Within HSE06, PtHgF6 (R-3) (+0.8% uniaxial strain along [0001]) is found to have a lattice constant a of 5.275 Å, a lattice constant c of 14.97 Å, a mass per unit volume of 7.038 g cm⁻³, a mean nearest-neighbor separation of 1.986 Å, a shortest F nearest-neighbour distance of 1.939 Å and a distance from F to its farthest first-shell neighbor of 1.939 Å. Experiment gives unstrained PtHgF6 (LiSbF6 type, R-3) a = 5.13, c = 14.81 Å (powder) and a density of 7.55 g/cm³ (powder).

Within HSE06, Ga6AlPSb6 (Imm2) (-2% biaxial strain in the (001) plane) (remark: doubtful) is found to have a m_e* of 0.15 m₀.

Within HSE06, cinnabar-type CdTe (+3.6% shear strain between [11-20] and [0001]) is found to have a theoretical lowest direct band-gap energy E_dir of 0.905 eV and a median optical transition energy of 4.064 eV. As measured, unstrained CdTe (zincblende, F-43m) has a band gap of 1.49 eV (298 K, direct).

Rb2CsRuF6 (Fm-3m, no. 225) was studied in WC (remark: doubtful: the average over energy may be far from the value at the Fermi level itself, and can even change the other way), where its density of states within about 0.2 eV of the Fermi energy equals 0.817 states/eV per atom.

Within r²SCAN, SrPdZnAsSb (P4/nmm, no. 129) is found to have a cell volume per atom of 22.3 Å^3/atom.

SiGeSb2Se6 (R-3) (R-3 order with 100% unlike pairs) was studied in revPBE0, where its theoretical band-gap energy equals 1.65 eV.

Within MS-B86bl, Zr6CBi (R-3, no. 148) is found to have a cell volume per atom of 21.4 Å^3/atom.

Sc8AsP3Sb4 (I4/mmm, no. 139) was studied in r²SCAN, where its cell volume per atom equals 22.4 Å^3/atom.

Within GW (G0W0 from r²SCAN), SnSiN2 (Ima2, no. 46) is found to have a theoretical lowest direct band-gap energy E_dir of 2.407 eV.

Within HSE06, ScBiO4 (Cmmm, no. 65) (at 6 GPa) is found to have a lattice constant a of 6.634 Å, a unit-cell edge length b of 6.871 Å, a lattice constant c of 3.243 Å, a mass per unit volume of 7.142 g cm⁻³, a mean nearest-neighbor separation of 2.056 Å and a shortest O nearest-neighbour distance of 2.021 Å.

Within PBEsol+DMFT, Ni8N (Fm-3m, no. 225) (+0.5% uniaxial strain along [001]) is found to have a maximum dynamically screened moment of a d shell in the paramagnetic state of 0.561 μB, a largest equal-time local magnetic moment of any d shell of 1.060 μB and a quasiparticle mass renormalisation of 2.404.

NbW4CrN6 (P-6m2, no. 187) (spins ferromagnetic) was studied in SCAN, where its net magnetization equals 0.00 Bohr magnetons per atom.